First-principles data

Task: estimate the HISS result for the (100) face of orthorhombic lithium thioindate (3.4 Å thick layer).
Answer: electron affinity (EA) 3.20 eV

Q: What does HSE06 hybrid DFT give for a sheet of Mo2S2SeTe (remark: doubtful)?
A: The electron affinity (EA) is 3.68 eV.

Q: What does HISS give for the (110) face of zinc-blende ZnPo (6.7 Å thick layer)?
A: The electron affinity (EA) is 3.47 eV.

Q: What does rev-vdW-DF2 give for an ultrathin sheet of Pt2SSe2Te (P21, monoclinic) (1-layer slab) (remark: doubtful)?
A: The electron affinity (EA) is 4.14 eV.

Q: What does DFT (PBEsol) give for the (010) face of CdCu2SSe3Si (Cm, monoclinic) (11.9 Å thick layer)?
A: The electron affinity (EA) is 4.34 eV.

Task: estimate the MS1 result for an ultrathin sheet of GeP (germanium phosphide) (R-3m, rhombohedral) (4L).
Answer: electron affinity (EA) 4.61 eV

Q: What does HSE06 hybrid DFT give for the (100) surface of TiMnO4 (I-4m2) (5.6 Å film)?
A: The electron affinity (EA) is 5.62 eV.

Q: What does DFT (PBEsol) give for the (010) face of cesium iridium fluoride (Cs3IrF6) (C2/m, monoclinic) (12.8 Å thick layer)?
A: The electron affinity (EA) is 1.43 eV.